crystal, symmetry, case, theory, remark, result
tetragonal Pb1 Si5 Sn2, P-42m, -0.75% uniaxial strain along [001], PET-MAD-S 1.6 (machine-learned potential), -, atomic volume 26.0 Å³ per atom
tetragonal Al1 Cu1 Hf1, P4/nmm, -, DFT-HSE06, -, calculated bandgap 0.00 eV
hexagonal B2 Pt6 Y1, P6/mmm, -, SevenNet-0 (machine-learned potential), -, heat of formation -0.65 eV/atom
Lu2Ti2O7, C2/m, +1.5% uniaxial strain along [001], DFT-HSE06, -, calculated bandgap 5.58 eV
cubic perovskite BaMoO3, -, -0.5% uniaxial strain along [001], DFT-HSE06, -, calculated bandgap 0.00 eV
trigonal Be2 Cd3 Hg1 Te6, P3m1, -, DFT-HSE06, -, atomic volume 30.9 Å³ per atom
rhombohedral Al1 As3 In3 N1, R3m, -, DFT-r2SCAN, -, density of electronic states g(E) within roughly 0.2 eV on either side of the Fermi level 0.062 states/eV per atom
monoclinic Ga1 N2 Sc1, P2/m, -, DFT-r2SCAN, without LO-TO splitting, highest optical phonon frequency at Γ 714 cm^-1